[r²SCAN+rVV10 shifted to the HSE06 gap] Ba2Mg2P3 (space group C2/m): calculated onset above band gap = 0.14 eV, onset of direct absorption at 10 per μm = 2.23 eV, direct absorption at 589 nm = 5.4 per μm, efficiency of an ideal solar cell 0.5 μm thick by direct absorption = 22.9 %
[r²SCAN+rVV10 shifted to the HSE06 gap] Tl2TcBr5Cl (space group I4mm): calculated onset above band gap = 0.28 eV, onset of direct absorption at 10 per μm = 2.86 eV, direct absorption at 589 nm = 0.00 per μm, efficiency of an ideal solar cell 0.5 μm thick by direct absorption = 8.5 %